DFT results

| Compound | Theory | Remark | Result |
|---|---|---|---|
| Hf0.52Al0.35Ti0.13O1.825 glass | r2SCAN with HSE06's shift | a learned potential made the glass | calculated optical band gap (Tauc) 4.176 eV; n(633 nm) 2.032 |
| Ge17Si21Te62 glass | r2SCAN with HSE06's shift | a learned potential made the glass; this method failed a lab check: Tauc gap, between like materials | calculated optical band gap (Tauc) 0.791 eV |
| Al0.47P0.28Si0.25O1.905 glass | r2SCAN with HSE06's shift | a learned potential made the glass | calculated optical band gap (Tauc) 6.900 eV; n(633 nm) 1.508 |
| amorphous Zr30Hf25Si25Mg20 oxide | r2SCAN with HSE06's shift | a learned potential made the glass | calculated optical band gap (Tauc) 5.550 eV; n(633 nm) 1.901 |
| Sn0.74Hf0.26O2 glass | r2SCAN with HSE06's shift | a learned potential made the glass | calculated optical band gap (Tauc) 2.974 eV; n(633 nm) 2.068 |
| In0.6Al0.4O1.5 glass | r2SCAN with HSE06's shift | a learned potential made the glass | calculated optical band gap (Tauc) 2.805 eV; n(633 nm) 1.933 |
| Ti0.62Pb0.38O1.62 glass | r2SCAN with HSE06's shift | a learned potential made the glass | calculated optical band gap (Tauc) 3.591 eV; n(633 nm) 2.373 |
| Hf0.28La0.28Al0.24Ta0.2O1.84 glass | r2SCAN with HSE06's shift | a learned potential made the glass | calculated optical band gap (Tauc) 5.174 eV; n(633 nm) 1.997 |